First-principles data

HgO₃Zn₂ (Fdd2, no. 43) / GGA-PBEsol / calculated largest energy gap near the Fermi level: 0.240 eV / calculated highest occupied to lowest unoccupied eigenvalue gap: 0.016 eV
Ge₃Sn (P3m1, no. 156), neutral tin-on-germanium antisite defect (site 5 of 6), tin-rich, 32 atoms/cell / PET-OMat-S (machine-learned potential) / E_f: 0.18 eV
Ba2Bi2O2Te3 (C2/m), neutral Ba vacancy, 27-atom cell / GGA-PBEsol / calculated largest energy gap near the Fermi level: 1.255 eV / calculated highest occupied to lowest unoccupied eigenvalue gap: 0.000 eV
Mg₃MnO₄ (Cmmm, no. 65), iron-on-manganese substitution, 1 in every 8 substituted / HSE / calculated largest energy gap near the Fermi level: 3.490 eV / calculated highest occupied to lowest unoccupied eigenvalue gap: 3.490 eV / total magnetic moment per cell: 1 μ_B / largest single-site spin moment (m_max): 4.394 μ_B
BiTeSe4 (P-1), sheet, 1 layer / rVV10 / WF: 5.87 eV
Ag₃Ni₃Sn₂(11-20) (R-3m, no. 166), 8.7 Å thick layer / MACE-MPA-0 (machine-learned potential) / surface formation energy: 0.86 J/m²
Ba2Pt6GeAs (R-3m) / GGA-PBEsol / average DOS within approximately ±0.4 eV of the Fermi level: 0.411 states/eV per atom
MgAl2O4 spinel (Fd-3m), Pt substituting for Mg, 1 in 8 / LDA / total magnetic moment per cell: 2 μ_B / largest single-site spin moment (m_max): 1.242 μ_B